When FeSi-type RuGe (temperature: 300) is calculated with hybrid DFT (HSE06), the HSE06 lattice thermal conductivity κ_lat in the c direction at room temperature from the phonon Boltzmann equation is 11.69 W/mK.

Experimentally, ZnSnAs2 (I-42d) has a thermal conductivity of 15 W/(m K) (chalcopyrite, 300 K). When zinc tin arsenide (space group I-42d) (temperature: 300) is calculated with Boltzmann equation in PET-MAD, on a structure that the potential relaxed and DFT didn't, the coherence (tunnelling) conductivity normalised to total κ_L at room temperature (BTE, MLIP force constants) is 1.26 %, the fraction of the scattering of heat-carrying phonons arising from four-phonon (4ph) processes at room temperature in a Boltzmann transport calculation with a machine learning interatomic potential (MLIP) is 10.0 %, the Λ_50 at room temperature (phonon BTE, MLIP) is 204.5 nm, the lattice contribution to the a-axis thermal conductivity at room temperature (MLFF + BTE) is 18.34 W/mK, the κ_L along b at room temperature (BTE, MLIP) is 18.34 W/mK and the c-axis lattice thermal conductivity at room temperature from the Boltzmann transport equation with a machine-learned potential is 17.72 W/mK.

When Sc2TeSe2 (space group Immm) is calculated with DFT (r2SCAN), the r2SCAN-BTE κ_l ∥ a at room temperature is 7.41 W/mK, the r2SCAN lattice thermal conductivity κ_L in the b direction at room temperature from the phonon Boltzmann equation is 6.79 W/mK, the lattice thermal conductivity κ_L in the c direction at room temperature from the phonon BTE with the r2SCAN functional is 4.73 W/mK, the mean free path above which phonons carry half of the heat at room temperature (Boltzmann transport, r²SCAN) is 35.5 nm, the average lattice thermal conductivity κ_L at room temperature without isotope scattering (Boltzmann transport equation, r2SCAN) is 6.40 W/mK and the 4ph share of heat-carrying phonon scattering at room temperature in r2SCAN is 14.1 %.

We ran r2SCAN+rVV10 on Cd5TeSe4 (space group P3m1) and found that its r2SCAN-BTE κ_l ∥ a at room temperature is 3.32 W/mK, its r2SCAN lattice thermal conductivity κ_L in the b direction at room temperature from the phonon Boltzmann equation is 3.32 W/mK, its lattice thermal conductivity κ_L in the c direction at room temperature from the phonon BTE with the r2SCAN functional is 2.50 W/mK, its mean free path above which phonons carry half of the heat at room temperature (Boltzmann transport, r²SCAN) is 54.4 nm, its average lattice thermal conductivity κ_L at room temperature without isotope scattering (Boltzmann transport equation, r2SCAN) is 3.10 W/mK and its proportion of heat-carrying phonon scattering due to four-phonon interactions in an r2SCAN BTE calculation at room temperature is 32.3 %.

When Ti3Ru4Si(0001) surface (space group R-3m) is calculated with DFT (r2SCAN), the surface formation energy is 3.01 J/m2.

When In4Sb2S9 (space group P-3c1) is calculated with r2SCAN with the gap of HSE06, with independent particles, the largest principal refractive index in the long-wavelength limit is 3.14 and the oscillator energy in the single-oscillator model of refractive index dispersion is 3.6 eV.

When Pd5AgP (space group P4/mmm) (spin-orbit: if heavy) is calculated with phonons alone in r2SCAN, at 300 K, the phonon contribution to the electrical resistivity at room temperature is 9.63 μΩ-cm and the electronic mean free path ℓ at room temperature from r²SCAN, with any spin–orbit coupling correction included is 14.5 nm.

When Sb4Se3S3 (space group P21/m) is calculated with a thermal average over PBEsol's bands (fitted to HSE06's, with spin-orbit coupling), the hole conductivity effective mass (HSE06 bands) is 1.263 m0.